First-principles data

α-cristobalite SiO2(101) with 4.9 single Si-OH groups per nm², reaction O-SbI2* + H2O → O-SbI(OH)* + HI (co-reactant's ligand exchange; following O-H* + SbI3 → O-SbI2* + HI; the grafted Sb is bonded to one O of the surface), 1.63 nm² cell by ωB97M-V//r²SCAN+rVV10 (remark: r2SCAN+rVV10 missed its lab check on barriers; a lower path may exist) -> activation barrier relative to the adsorbed state 1.27 eV, E_TS − E(separated reactants) 0.60 eV, reverse barrier height with respect to the products in their adsorbed state 0.24 eV, overall energy barrier including desorption (largest rise from any state to a later one) 1.29 eV
(-111) surface of monoclinic HfO2, originally clean, then dosed with 0.8 HBr per nm², recoil ejection of HfBr from the surface, kick along the outward normal to the group HfBr as a whole with ligands that it shared with its neighbours, which has 6 Hf-O and 2 Br-Hf bonds to the surface and whose Hf lies 2.03 Å below the highest atom, 1.31 nm² cell at 0 K, one trajectory after a recoil of 22.89 eV, the departing fragment being the kicked atoms with any ligands that hung on them, less any that have broken away by r²SCAN molecular dynamics -> maximum restoring force on the departing fragment 6.47 eV/Å, fragment rise at F_max 0.71 Å
4H-SiC, (Cl_C + P_Si) complex, 4H polytype, charge +1, spin 1/2, on the hexagonal site of C and the hexagonal site of Si, about Cs symmetry, nucleus: C with 4 Si at 1.83 to 1.90 Å, 1.83 Å from the atom with the most spin by r²SCAN on HSE06 geometries (remark: in a test radical the isotropic part was over 25% off the all-electron value) -> ¹³C Fermi contact term a 30.4 MHz, ¹³C anisotropic hyperfine parameter b (A∥ = a + 2b) 1.53 MHz
Mo3Al (Pm-3n), vacancy-mediated Pd diffusion, on Mo's site, paired with a vacancy of Mo by PBEsol on r²SCAN geometries (remark: not checked against measurements; an upper bound; activation energies built on it missed their lab check) -> migration energy along [010] 3.43 eV, upper-bound activation energy for migration in three dimensions 3.85 eV, highest transition-state energy among the impurity hops, referenced to the ground-state impurity–vacancy complex 2.57 eV
amorphous Ga-Zn-O with Ga:Zn = 5:1, O atom (bonded to 3 Ga; 2.56 Å from the defect) at interstitial H (charge -1; as H on metal; nearest metals Ga at 1.5 Å, Ga at 2.7 Å, Ga at 2.8 Å, Ga at 3.2 Å and Zn at 3.4 Å) by LAK on r²SCAN geometries (remark: such values missed their lab check; a learned potential made the glass; usually not the lowest form at this charge) -> electric quadrupole coupling constant C_Q of the O-17 nucleus 6.54 MHz
amorphous In-Ga-O with In:Ga = 1:2, Ga atom (with a share of the trapped electrons; neighbours O at 1.82, 1.98 and 1.99 Å; nearest metal Ga at 2.42 Å; 1.44 Å from the defect) at an O vacancy (charge 0; the missing O was bonded to 3 Ga; nearest metals Ga at 1.4 Å, Ga at 1.6 Å, Ga at 2.3 Å, In at 3.2 Å and In at 3.7 Å) by r2SCAN (remark: such values missed their lab check; a learned potential made the glass; includes a lasting rearrangement of the glass) -> ⁷¹Ga NMR quadrupolar coupling parameter C_Q -29.6 MHz, asymmetry parameter of the nuclear quadrupole interaction 0.28
bare Ir(111) slab, O atom (bonded to 3 Ir of the surface) of the adsorbed product of the step OH* → O* + H* (earlier: OH is adsorbed alone), coverage 0.98 per nm² by r²SCAN+rVV10 (remark: the product may have lower forms) -> d_min(O_ads–Ir_surf) 2.03 Å, O-Ir bond length to surface (max) 2.04 Å, height above the topmost non-hydrogen atom of the adsorbate-free surface 1.3 Å
Ge, (Al_Ge + V_Ge) complex, in its lowest form at each charge by r2SCAN -> lowest principal value of the elastic dipole tensor for q = -3, E_F = E_VBM (positive = expansive) -25.9 eV, intermediate principal component of the defect elastic dipole in charge state -3, Fermi energy at the valence-band maximum, positive for a defect that expands the host -4.0 eV, maximum eigenvalue of the elastic dipole tensor P_ij for q = -3 and E_F = E_VBM (positive = expansive) -4.0 eV
single Re adatom on clean MgO(100) by transition-state theory on HSE06//r²SCAN+rVV10 with r²SCAN+rVV10's prefactor (remark: the same calculation in r2SCAN+rVV10 missed its lab check on barriers; assumes that the spin changes freely along the path) -> hopping rate per path in the easiest direction at 25 °C 1.2e+07 s⁻¹, hopping rate per path in the easiest direction at 100 °C 1.5e+08 s⁻¹, hopping rate per path in the easiest direction at 250 °C 2.7e+09 s⁻¹, hopping rate per path in the easiest direction at 400 °C 1.3e+10 s⁻¹
vacancy-compensated Nd-doped Pca2₁ ZrO2, Nd on 6.25% of cation sites and vacancies on 1.56% of O sites, (111) film at 0% biaxial strain, one quasi-random Zr30Nd2O63 cell, uniform polarization reversal with oxygen crossing the cation planes, through Pbcm by r²SCAN+rVV10 (remark: 4f levels left out) -> transition-state volume per cation 33.91 Å³, computed E_gap (at the transition state) 3.77 eV
InAl7N8 (Cm), Re_In defect, an ordered alloy by r2SCAN (remark: this charge state isn't settled) -> rhenium Bader net charge at a total defect charge of -1 0.88 e
hydroxylated wurtzite ZnO(0001), with 5.6 bridging OH per nm², band of the Zn-O stretch of OH bonded to Hf and Zn (mixed with the Zn-O stretch of O bonded to Hf and Zn; one mode per cell) at the reacting site after the step O-H* + HfCl4 → O-HfCl3* + HCl, 1.1 nm² cell by r²SCAN+rVV10 (remark: not checked against measurements; the slab has an unscreened polarization field; the product may have lower forms) -> absolute IR intensity A per cell (E-field perpendicular to the surface) 3.3 km/mol
Si2H6* → SiH3SiH2* + H* on Rh(111) with 2.5 nm⁻² of preadsorbed N,N'-dimethylacetamidinate, 1.57 nm² cell, Me-amd: N,N'-dimethylacetamidinate by r²SCAN+rVV10//rev-vdW-DF2 (remark: the same calculation in rev-vdW-DF2 missed its lab check on clean surfaces' barriers; it may split as it lands; the saddle has no imaginary mode on a rigid slab; the saddle is mainly another motion than the bond's breaking; the slab's lower magnetic state isn't used; further bonds break past the saddle) -> E_a from the adsorbed reactant 0.14 eV
chlorinated alpha-Al2O3 (0001) with 5.1 terminal Cl per nm² plus 5.1 bridging OH per nm², C atom (in C4H10AlO; bonded to H, O and 2 C) of the adsorbed product of the step O-H* + AlMe2(OiPr) → O-AlMe(OiPr)* + CH4, coverage 0.73 per nm² by PBEsol ΔSCF on r²SCAN+rVV10 geometries (remark: not checked against measurements; the product may have lower forms) -> C 1s core-level shift (CLS) referenced to the C atom with H, O and 2 C neighbors in gas-phase Al(CH3)2(OiPr) 0.92 eV
reaction Si2H6* → 2 SiH3* on Si-terminated PtSi(011) (axes b < a < c) precovered with 5.1 F per nm², 1.58 nm² cell by optB88-vdW//rev-vdW-DF2 (remark: the same calculation in rev-vdW-DF2 missed its lab check on clean surfaces' barriers; only an estimate, as no saddle converged) -> reverse E_a relative to isolated adsorbed products 2.49 eV, transition-state energy referenced to the vapour-phase reactant 1.56 eV, ΔE_TS relative to the clean surface (gas-phase reference for both) 1.35 eV
AlN(0001) with 3/4 ML of F (1 ML = one per top-layer Al atom), surface Al atom (bonded to 3 N and F; 1.8 Å below the adsorbate-free surface's top heavy atom) beside intact adsorbed WF6, coverage 1.00 per nm² by HSE06 ΔSCF on r²SCAN+rVV10 geometries (remark: its lab check passed, but had no case like this; the slab has an unscreened polarization field; the slab's own field lowers the top's lines by roughly 0.55 eV against the substrate's; a bond of the surface opens) -> Al 2p3/2 binding energy shift relative to the substrate peak 0.93 eV
bixbyite In2O3 (Ia-3), N_O defect, net spin 0 μB at charge +1 and 1 μB at charge 0 by HISS (remark: one charge is never the lowest (negative U); a lower electronic state was found; one vibration describes it poorly; such barriers missed their lab check, and real ones can be far lower) -> classical barrier for electron capture at charge state +1 (configuration-coordinate diagram) 0.61 eV
ZnInGaO4 (R3m), Ta_In defect, ordered model, charge +2, no free-carrier scattering, 1e20 defects/cm³, averaged over directions by PBEsol (partly with r²SCAN force constants) + T-matrix and Boltzmann transport (remark: the same calculation in r2SCAN missed its lab check on dopants that give free carriers; the defect's scattering is probably a little low; the real, disordered material conducts heat much less well; probably a little high, from the phonon mesh) -> thermal resistivity increment ΔW (300 K) 11 m K/kW
vapor-phase GeH2 insertion into a bond of SiH(CH3)3 producing CH3GeH2SiH(CH3)CH3 by r²SCAN-D4//ωB97X-D3(BJ) (remark: the same calculation in ωB97M-V missed its lab check on activation energies) -> Δ‡H at 298 K (singlet PES, referenced to separated reactants) 42.2 kJ mol⁻¹
short-circuited TiN(111)/ZrO2(001)/TiN(111) capacitor with a polar Pca2_1 film and Ti-terminated electrodes, 8 cation planes thick, rock-salt TiN strained to fit the film, abrupt single-domain model, polarization counted from cubic fluorite, with 1 O removed for each outermost cation at its top interface, polarized away from the top interface by spin-polarized r²SCAN+rVV10 on geometries relaxed without spin (remark: not checked against measurements; includes any change in the interface's reconstruction) -> uncorrected oxygen removal energy at the stoichiometric interface with respect to O2 at 0 K 5.67 eV per O removed
aqueous cleavage of the Ge-Ge bond of Ge(OH)-Ge at a corner of a ten-atom cage cut from germanium and capped with H, as on a (111) face (a cluster model of germanium) by HF, 3 further explicit waters, etchant at 1 mol/L, associative path by LC-ωPBE-D3(BJ)/SMD//B3LYP-D4 (remark: this method missed its lab check; no saddle was found, so a constrained structure stands in for it) -> G_rel of the second TS (Ge–Ge bond rupture, 25 °C, zero at the isolated reactants) 155.5 kJ mol⁻¹
Ta2AlC (P63/mmc), Fe_Al defect by optB86b-vdW on r²SCAN geometries (remark: not checked against measurements) -> defect formation energy of dissolved Fe, chemical potentials fixed by bulk Fe and bulk Al 1.19 eV
CaF2 (111) surface, reaction Ca* + 2 F* + 2 H(Me2amd)(g) → Ca vacancy + Ca(Me2amd)2(g) + 2 HF(g) (Me2amd = N,N'-dimethylacetamidinate) at a top Ca atom (originally bonded to 7 F), 1.52 nm² cell by HSE06-D3(BJ)//r²SCAN+rVV10 (remark: r2SCAN+rVV10 missed its lab check on which materials etch) -> ΔE_overall per atom removed 6.97 eV
gas-phase reaction of HfF4 with CH3C(O)OH to form Hf(CH3C(O)O)F3 by proton transfer and HF elimination by PBE0-D3(BJ)//ωB97X-D3(BJ) (remark: the same calculation in ωB97M-V missed its lab check on transition metals' reaction enthalpies) -> reaction enthalpy ΔH_r (298 K) 0.2 kJ mol⁻¹